Dissolved Ru in IrSi (Pnma) (rich limits set by the pure elements or spontaneous vacancies, ignoring other compounds) was studied in DFT-r2SCAN (remark: this method missed its lab check; this route is in doubt), where its Q (V_Ir mechanism, equilibrium, Ir-rich, from the most stable site) equals 4.71 eV and its Q (V_Ir mechanism, equilibrium, Si-rich, from the most stable site) equals 3.24 eV.

Yttrium impurity atoms dissolved in tetragonal IrO2 (P4_2/mnm) (chemical potentials bounded by the elemental phases or spontaneous vacancy formation, competing compounds not considered) was studied in PBEsol on r2SCAN geometries (remark: the same calculation in r2SCAN missed its lab check; this route is in doubt), where its Q (V_Ir mechanism, equilibrium, Ir-rich, from the most stable site) equals 7.23 eV and its Q (V_Ir mechanism, equilibrium, O-rich, from the most stable site) equals 4.58 eV.